Simulation summary

compound, space group, case, functional, lowest optical phonon at the zone centre (negative if imaginary) [cm⁻¹]
RhAl₃, Pm3̄m, +1% uniaxial strain along [111], GGA-PBEsol, 125.1
ZrCd₂, I4/mmm, -3% biaxial strain in the (001) plane, PET-OMAD-S (machine-learned potential), 96.20
B1 germanium carbide, -, -3% biaxial strain in the (001) plane, GGA-PBEsol, -254.3
Sn₃Ge₃N₈, R3̄m, -, GGA-PBE, 91.04
Al₂PSb, R3m, -2% biaxial strain in the (0001) plane, GGA-PBEsol, 66.91
GeInSbS₄, I4̄m2, -, PET-OMat-S (machine-learned potential), -140.0
NaAu₂N, P4/mmm, -, RPBE, -143.2
Mg2CdZnO4, P4/mmm, "+2% biaxial strain in the (110) plane, other dimensions held", MACE-MPA-0 (machine-learned potential), 71.03